{"formula": "Co2Ni3Cu", "sg": "P-3m1", "xc": "r2SCAN", "shortest Ni–Ni distance [angstrom]": 2.45, "minimum cobalt–nickel bond distance d_min [angstrom]": 2.46, "minimum nickel–copper bond distance d_min [angstrom]": 2.47}